DFT results

Task: estimate the RPBE result for RhAl (CsCl prototype), Σ3 (112)[1-10] symmetric tilt grain boundary, Ge on Al site (one segregated atom for every 0.87 nm² of boundary) (remark: not checked against measurements).
Answer: Rice-Wang change in the work of separation per solute atom (negative if embrittling) (solute at its most stable site on either fracture surface) -1.04 eV

Q: What does GGA-PBEsol give for P_Cu substitution at the metastable configuration of the coincidence-site-lattice interface between Al-terminated θ-CuAl2(001) and Ta-terminated WC-type TaN(0001) (1.08 nm² of interface per solute atom, surface cell ratio 3:15, relative rotation 15°, residual TaN strain 0.1% / -3.7%) (remark: the same calculation in r2SCAN missed its lab check; an idealized interface, with no sites tried inside the TaN; the clean interface may be only metastable; the fracture surfaces are metastable; a lower, rearranged form isn't counted; the conductor would break within itself first)?
A: The Rice-Wang change in the work of separation per solute atom (negative if embrittling) (solute on the CuAl2 fracture surface) is -0.26 eV.

Task: estimate the GGA-PBEsol result for Ni occupying Si sites at the coincidence-lattice interface of tetragonal MoSi2(110) against Ti-terminated TiN(111) (0.71 nm² of interface per solute atom, surface cell ratio 4:9, relative rotation 0.1°, residual TiN strain 0.9% / 0.6%) (remark: the same calculation in r2SCAN missed its lab check; an idealized interface, with no sites tried inside the TiN; the conductor would break within itself first).
Answer: Rice-Wang change in the work of separation per solute atom (negative if embrittling) (solute on the TiN fracture surface) 0.92 eV

Task: estimate the RPBE result for niobium at the Σ3 (112)[1-10] symmetric tilt grain boundary in fcc rhodium (one segregated atom for every 0.71 nm² of boundary) (remark: only its sign in r2SCAN was checked against measurements).
Answer: Rice-Wang change in the work of separation per solute atom (negative if embrittling) (solute at its most stable site on either fracture surface) -0.33 eV

Task: estimate the rev-vdW-DF2 result for W at the coincidence interface of Cu(111) with two sheets of graphene (one solute atom per 0.66 nm², matched at 12:13 surface cells, rotated by 16.1°, graphene strained by -1.5% and -1.5%) (remark: the same calculation in r2SCAN missed its lab check; an idealized interface, with no sites tried inside the graphene).
Answer: Rice-Wang change in the work of separation per solute atom (negative if embrittling) (solute on the graphene fracture surface) 6.03 eV

Task: estimate the r2SCAN meta-GGA result for Ir at the Σ13 (510)[001] symmetric tilt grain boundary in bcc Mo (one segregated atom for every 0.76 nm² of boundary) (remark: only its sign was checked against measurements).
Answer: Rice-Wang change in the work of separation per solute atom (negative if embrittling) (solute left where the cleavage finds it) -0.35 eV and change in the work of separation per area (solute left where the cleavage finds it) -0.07 J/m²

Q: What does r2SCAN meta-GGA give for Ti at the coincidence interface of Rh(111) with TiN(001) (one solute atom per 1.00 nm², matched at 16:11 surface cells, rotated by 4.3°, TiN strained by 2.4% and -0.8%) (remark: this method missed its lab check; an idealized interface, with no sites tried inside the TiN; the host has moments that may be an artifact)?
A: The Rice-Wang change in the work of separation per solute atom (negative if embrittling) (solute on the Rh fracture surface) is -0.23 eV and the change in the work of separation per area (solute on the Rh fracture surface) is -0.04 J/m².

Q: What does RPBE give for an interstitial F atom at the Σ5 (310)[001] symmetric tilt boundary of fluorite-structured NiSi2 (one segregated atom for every 0.92 nm² of boundary) (remark: not checked against measurements; the fracture surfaces are metastable; the cut leaves faces that lie above the crystal's plain ones)?
A: The Rice-Wang change in the work of separation per solute atom (negative if embrittling) (solute at its most stable site on either fracture surface) is -1.74 eV.

Q: What does GGA-PBEsol give for Ir at the coincidence interface of Mo(001) with TiN(001) (one solute atom per 0.79 nm², matched at 8:9 surface cells, rotated by 45°, TiN strained by -0.7% and -0.7%) (remark: the same calculation in r2SCAN missed its lab check; an idealized interface, with no sites tried inside the TiN)?
A: The Rice-Wang change in the work of separation per solute atom (negative if embrittling) (solute on the TiN fracture surface) is 5.20 eV.

Task: estimate the GGA-PBEsol result for S at the coincidence interface of Ru(0001) with Ta-terminated WC-type TaN(0001) (one solute atom per 1.01 nm², matched at 16:13 surface cells, rotated by 13.9°, TaN strained by 2.2% and 2.2%) (remark: the same calculation in r2SCAN missed its lab check; an idealized interface, with no sites tried inside the TaN; the conductor would break within itself first).
Answer: Rice-Wang change in the work of separation per solute atom (negative if embrittling) (solute on the Ru fracture surface) -2.76 eV

Q: What does RPBE give for C at the coincidence interface of Ir(111) with bcc Ta(110) (one solute atom per 0.77 nm², matched at 6:5 surface cells, rotated by 19.5°, Ta strained by 0.8% and -1.3%) (remark: the same calculation in r2SCAN missed its lab check; an idealized interface, with no sites tried inside the Ta; the conductor would break within itself first)?
A: The Rice-Wang change in the work of separation per solute atom (negative if embrittling) (solute on the Ir fracture surface) is 0.31 eV.

Q: What does r2SCAN meta-GGA give for Re at the Cu Σ11 (113) symmetric tilt GB with [1-10] tilt axis (fcc) (one segregated atom for every 0.85 nm² of boundary) (remark: only its sign was checked against measurements)?
A: The Rice-Wang change in the work of separation per solute atom (negative if embrittling) (solute left where the cleavage finds it) is 1.16 eV and the change in the work of separation per area (solute left where the cleavage finds it) is 0.22 J/m².